First-principles data

Hf4AlC3 [P63/mmc] | SCAN | density of states within about 0.4 eV of the Fermi energy 0.200 states/eV per atom